Crystal; Space group; Case; Theory; Remark; Result
C5Si7; P3m1; +5.4% shear strain between [1-100] and [0001]; DFT (PBEsol); -; "mean distance to the nearest neighbour 1.850 Å; shortest distance from Si to its first shell of neighbours 1.883 Å; longest distance from Si to its first shell of neighbours 1.941 Å"
GeSnO4; P2_1/c; +1.6% (001) biaxial strain, out-of-plane dimension fixed; DFT (PBE); -; "mean distance to the nearest neighbour 1.946 Å; shortest distance from Sn to its first shell of neighbours 2.066 Å; longest distance from Sn to its first shell of neighbours 2.111 Å"
ZnCdO2; P3m1; +2.25% (0001) biaxial strain, out-of-plane dimension fixed; DFT (PBE); -; "mean distance to the nearest neighbour 2.071 Å; shortest distance from Zn to its first shell of neighbours 1.989 Å; longest distance from Zn to its first shell of neighbours 2.105 Å"
Pt3CoHf2Si4; C222; at the lattice parameters of Hf2CoNi3Si4; DFT (PBE); -; "mean distance to the nearest neighbour 2.335 Å; mean distance from the Pt site to its 4 nearest neighbours 2.350 Å"
W2Ta; Fmmm; uniaxial strain ∥ [010]: +1.5%, transverse dimensions constant; DFT (PBE); -; "mean distance to the nearest neighbour 2.755 Å; shortest distance from Ta to its first shell of neighbours 2.811 Å; longest distance from Ta to its first shell of neighbours 2.827 Å"
Hf2NbSr3O9; P4/mmm; at the lattice parameters of Sr3NbTi2O9; DFT (PBE); -; "mean distance to the nearest neighbour 2.153 Å; mean distance from the Hf site to its 6 nearest neighbours 1.998 Å"
MoWTe4; -; isolated sheet, ε_biax = +1.2% in plane; DFT (PBEsol); -; "mean distance to the nearest neighbour 2.710 Å; height between the outermost atoms 3.579 Å; shortest distance from W to its first shell of neighbours 2.712 Å; longest distance from W to its first shell of neighbours 2.715 Å"
Ga2PSb; P3m1; at the lattice parameters of Al2PSb; DFT (PBE); -; "mean distance to the nearest neighbour 2.469 Å; mean distance from the Ga site to its 4 nearest neighbours 2.544 Å"
Ti4N4SO; Cm; +3.38% shear deformation between [001] and [010]; DFT (PBEsol); -; "mean distance to the nearest neighbour 1.906 Å; shortest distance from Ti to its first shell of neighbours 1.814 Å; longest distance from Ti to its first shell of neighbours 1.918 Å"
SrHfO3; R3m; -; DFT (PBE); doubtful; mean distance to the nearest neighbour 2.194 Å
macedonite (TiPbO3); -; +1.5% (100) biaxial strain, out-of-plane dimension fixed; DFT (PBEsol); -; "mean distance to the nearest neighbour 1.996 Å; shortest distance from Ti to its first shell of neighbours 1.760 Å; longest distance from Ti to its first shell of neighbours 2.001 Å"
YSc2N3; P-3m1; at the lattice parameters of Sc2InN3; DFT (PBEsol); -; "mean distance to the nearest neighbour 2.252 Å; mean distance from the Y site to its 6 nearest neighbours 2.332 Å"
W3GeSi5; Cm; +4.5% shear deformation between [001] and [010]; DFT (PBE); -; "mean distance to the nearest neighbour 2.587 Å; shortest distance from Si to its first shell of neighbours 2.574 Å; longest distance from Si to its first shell of neighbours 2.742 Å"
Ga2NP; Pm; +2% biaxial strain in the (100) plane, other dimensions held; DFT (PBEsol); -; "mean distance to the nearest neighbour 2.100 Å; shortest distance from N to its first shell of neighbours 1.970 Å; longest distance from N to its first shell of neighbours 2.173 Å"
ZrZn4Sb2As2; P4/mmm; +3% (001) biaxial strain, out-of-plane dimension fixed; DFT (PBEsol); -; "mean distance to the nearest neighbour 2.696 Å; shortest distance from Zn to its first shell of neighbours 2.648 Å; longest distance from Zn to its first shell of neighbours 2.866 Å"
Mo2W; C2/m; +5.4% shear deformation between [010] and [001]; r2SCAN meta-GGA; -; "mean distance to the nearest neighbour 2.691 Å; shortest distance from W to its first shell of neighbours 2.691 Å; longest distance from W to its first shell of neighbours 2.777 Å"